Calculated properties

| Formula | System | Functional | Remark | Result |
|---|---|---|---|---|
| Si<sub>0.5</sub>Ge<sub>0.5</sub>(100) with Si–OH and Ge–H on every dimer, alternating sides along the dimer row | surface Ge atom (bonded to H, Si and Ge, and to Mo of the adsorbate; 1.4 Å below the adsorbate-free surface's top heavy atom) beside reacted MoF6 (split into F5Mo (on Ge) and F (on Si)), adsorption density 0.82 nm⁻² | r2SCAN ΔSCF on r2SCAN+rVV10 geometries | its lab check passed, but had no case like this; one random arrangement of the alloy; a 3p hole stands in for the 3d one; other products may be lower; less sure, as electrons probably drifted into a level that the hole pulls down | Ge 3d5/2 core-level binding energy (CLBE, from the surface's pre-adsorption vacuum level, aligned to one measured peak) 33.41 eV; Ge 3d5/2 relative binding energy (substrate line set to zero) 0.09 eV; core-hole screening contribution to the Ge 3d5/2 BE shift relative to the substrate signal -0.02 eV |
| clean Ge(100)-p(2×2) with buckled dimers | surface Ge atom (bonded to 3 Ge, and to F of the adsorbate; 0.5 Å below the adsorbate-free surface's top heavy atom; one of 2 alike) beside the adsorbed product of the step WF5* → WF4* + F* (earlier: WF6 dissociates at its bond to F), adsorption density 0.78 nm⁻² | HSE06 ΔSCF on r2SCAN+rVV10 geometries | its lab check passed, but had no case like this; a 3p hole stands in for the 3d one; the product may have lower forms; less sure, as electrons probably drifted into a level that the hole pulls down | Ge 3d5/2 core-level binding energy (CLBE, from the surface's pre-adsorption vacuum level, aligned to one measured peak) 34.23 eV; Ge 3d5/2 relative binding energy (substrate line set to zero) 0.41 eV |
| adsorbate-free Pd (111) facet | Ge atom (in GeH; bonded to H, and to 3 Pd of the surface) of reacted GeH4 (split into GeH (on Pd) and 3 × H (on Pd)), adsorption density 0.95 nm⁻² | RPBE ΔSCF on r2SCAN+rVV10 geometries | its lab check passed, but had no case like this; a 3p hole stands in for the 3d one; other products may be lower | Ge 3d5/2 BE (vs. E<sub>F</sub>, one-point calibration to experiment) 29.30 eV |
| fluorinated monoclinic HfO2(001), with 7.6 bridging F per nm² | Ge atom (bonded to 4 H) of intact adsorbed GeH4, coverage 0.95 per nm² | PBEsol ΔSCF on r2SCAN+rVV10 geometries | its lab check passed, but had no case like this; one of several forms of this termination; the surface is metastable, as it has a lower form; a 3p hole stands in for the 3d one | Ge 3d5/2 core-level binding energy (CLBE, from the surface's pre-adsorption vacuum level, aligned to one measured peak) 36.51 eV |